Computed values

Q: What does PBE give for VCr2AlO6 in R3 (remark: not the ground state)?
A: The compression modulus is 218 GPa.

Task: estimate the LDA result for Cu2AlGaO4 in P-3m1.
Answer: compression modulus 185 GPa

Q: What does Stillinger-Weber (force field) give for Hg2SeTe in P3m1?
A: The compression modulus is 46 GPa.

Task: estimate the r2SCAN result for In4N3P in P-43m.
Answer: compression modulus 113 GPa

Task: estimate the MACE-MPA-0 (machine-learned potential) result for IrNiGeSi in Pm.
Answer: compression modulus 170 GPa

Q: What does PET-MAD-S 1.6 (machine-learned potential) give for GaAlBi2 in P-4m2?
A: The compression modulus is 44 GPa.

Q: What does PET-OMAD-S (machine-learned potential) give for Si7C4Ge3 in Cm?
A: The compression modulus is 132 GPa.

Q: What does MACE-MPA-0 (machine-learned potential) give for PdCo3Ge2Si2 in Pm?
A: The compression modulus is 163 GPa.